C1 Ge2 Si1 [No. 156]; DFT-r2SCAN; density of states N(E) averaged over approximately EF ± 0.2 eV 0.378 states/eV per atom; mean Fermi velocity ⟨vF⟩ 6.869 10⁵ m/s